Simulation summary

Crystal; Symmetry; Theory; AsP3–SbP3 mixing energy (R3 endmembers as reference) [meV/atom]
SbAsP6; #146; RPA@r2SCAN; 11.19